Within HSE06, YScAl₂N₄ in #12 ((001) in-plane biaxial strain of +1.5%) is found to have a theoretical electronic band gap of 1.85 eV. Within HSE06, ScPt2Ni in P4/mmm is found to have a theoretical electronic band gap of 0.00 eV. B3P2N in P3m1 was studied in HSE06, where its theoretical electronic band gap equals 1.15 eV. HfAlS in #129 was studied in HSE06, where its theoretical electronic band gap equals 0.00 eV. Within r2SCAN, AuAg in #187 is found to have a theoretical electronic band gap of 0.00 eV. Ga₂AlBN₄ in #111 was studied in SCAN+rVV10, where its theoretical electronic band gap equals 3.32 eV. Within HSE06, ordered In₀.₅Al₀.₅BN₂ in #6 (-0.75% [001] uniaxial strain) is found to have a theoretical electronic band gap of 3.57 eV. Within HSE06, PdAgO₂ in #10 is found to have a theoretical electronic band gap of 1.33 eV. Within HSE06, Hg₂Mg₃ZnS₆ in #8 is found to have a theoretical electronic band gap of 2.04 eV. HfPtS4 in P-3m1 (+2% biaxial strain in the (0001) plane) was studied in Hartree-Fock, where its theoretical electronic band gap equals 7.37 eV. Within HSE06, Cu₂ZnSnSeTe₃ in #8 ((001) in-plane biaxial strain of +2%) (remark: doubtful) is found to have a theoretical electronic band gap of 0.51 eV. Within PBEsol, ZrPd₂O₆ in #162 (+1% [1-100] uniaxial strain) is found to have a theoretical electronic band gap of 1.14 eV. RaSrPd₂O₆ in #156 was studied in HSE06, where its theoretical electronic band gap equals 3.35 eV. Within HSE06, Ca₂Pt₃Ag in #166 (fixed Ca₂Pt₃Cu cell) is found to have a theoretical electronic band gap of 0.00 eV. LiCdAlTe₃ in #8 was studied in HISS, where its theoretical electronic band gap equals 2.54 eV. Within r2SCAN, cooperite (PtS) is found to have a theoretical electronic band gap of 0.69 eV. Measurements on it find a band gap of 0.64 eV (tetragonal, B17, polycrystal, thermal gap, p-type).